Simulation summary

[r²SCAN with HSE06 band edges] ZnSe (110)/Au3Cu interface (remark: this method failed its lab check): φ_Bn = 1.08 eV, φ_Bp = 1.21 eV
[r²SCAN with hybrid band edges] amorphous Mg0.9Ta0.1O0.7N0.3 on InGaAs2 (remark: a learned potential made the glass; this method failed its lab check): CBO (Mg0.9Ta0.1O0.7N0.3 relative to InGaAs2) = 1.885 eV, VBO (InGaAs2 relative to Mg0.9Ta0.1O0.7N0.3) = 1.733 eV
[r²SCAN+rVV10 with HSE06 band edges] NiSb (10-11) [P63/mmc] deposited on Zn2SnO4 (001) [Imma] [spinel (100)] (remark: this method failed a lab check: a barrier's change between two metals on one substrate): φ_Bn = 0.21 eV, φ_Bp = 2.60 eV
[r²SCAN+rVV10 with HSE06 band edges] Cc Cu2SnS3(010) on Immm CsS(101): VBO (Cu2SnS3 relative to CsS) = 0.59 eV, CBO (Cu2SnS3 relative to CsS) = -1.51 eV
[r²SCAN+rVV10 with HSE06 band edges] TiH2 (101) [I4/mmm] deposited on AlGaAs2 (112) [P-4m2] [zincblende (110)] (remark: this method failed a lab check: a barrier's change between two metals on one substrate): φ_Bn = 0.64 eV, φ_Bp = 1.11 eV
[DFT (r2SCAN)] AlN (0001)/Os interface: γ_int = 3.35 J/m²
[r²SCAN with HSE06 band edges] ZnO (10-10)/Hf2Ga interface (remark: this method failed its lab check): φ_Bn = -0.17 eV, φ_Bp = 2.67 eV
[r²SCAN+rVV10] InGaP2 (112) [P-4m2] [zincblende (110)] deposited on La2Zr2O7 (110) [Fd-3m]: interfacial work of separation = 0.85 J/m², minimum interfacial distance = 1.92 Å, dipole potential step across the interface = 1.58 eV
[r²SCAN+rVV10 with HSE06 band edges] Ti3C2Cl2/1L TiS3 contact (remark: this method failed a lab check: a barrier's change between two contacts, against spectra): φ_Bn = 0.34 eV, φ_Bp = 0.775 eV
[r²SCAN+rVV10 with HSE06 band edges] C2/m CuNbO3(110) on C2/c Y2SiO5(10-1): VBO (CuNbO3 relative to Y2SiO5) = 2.13 eV, CBO (CuNbO3 relative to Y2SiO5) = -2.19 eV
[HSE06 with r²SCAN's spin-orbit shift] 2D heterostructure PtTeSe/PdSe2: calculated energy gap of PdSe2 = 2.252 eV, calculated energy gap of PtTeSe = 1.131 eV
[r²SCAN+rVV10] F-43m GaP(111)B on P-3m1 Pr2O2S(0001): interfacial work of separation = 1.06 J/m², minimum interfacial distance = 1.82 Å, dipole potential step across the interface = 0.60 eV
[r²SCAN+rVV10] LaRh2 (111) [Fd-3m] deposited on BeO (0001)A [P63mc] (remark: this method failed a lab check: work of separation): interfacial work of separation = 2.21 J/m²
[DFT (r2SCAN)] Si (100)/Sc3Si5 interface, with W segregated at the interface: γ_int = 1.05 J/m²
[r²SCAN with HSE06 band edges] crystalline Ti3HfC4 on amorphous ZrO2 with 4.5 O/nm² between them (remark: a learned potential made the glass; doubtful): φ_Bp = 4.438 eV
[r²SCAN+rVV10] W (110) [Im-3m] deposited on SrIn2P2 (0001) [P63/mmc] (remark: this method failed a lab check: work of separation): interfacial work of separation = 2.44 J/m²